Calculated properties

Formula & Space group & Case & Theory & Result \\
\hline
zinc monoxide (ZnO) & P6_3mc & deformation-type intrinsic stacking fault (I2) on (0001), εzz = +3% (z ∥ plane normal), enthalpy at the corresponding fixed σzz & DFT (r2SCAN) & dilatation normal to the fault plane 0.02 Å; electron potential energy discontinuity at the fault, positive if higher on the cation-face side -0.119 eV \\
SiC & F-43m & antiphase boundary on (110), after sliding sideways from the ideal structure, with 2×10²⁰ free holes per cm³ & DFT (r2SCAN) & dilatation normal to the fault plane 0.082 Å \\
gallium monophosphide (GaP) & F-43m & intrinsic stacking fault (ISF) on (111), normal strain of −3% across the plane (negative = compressive), σ⊥ held at the resulting value and its work included & DFT (r2SCAN) & dilatation normal to the fault plane 0.047 Å; electron potential energy discontinuity at the fault, positive if higher on the cation-face side -0.013 eV \\
intrinsic (111) stacking fault in compositionally disordered zinc-blende CdTe0.5Se0.5 & - & without solute segregation & DFT (r2SCAN) & normal expansion of the fault 0.009 Å \\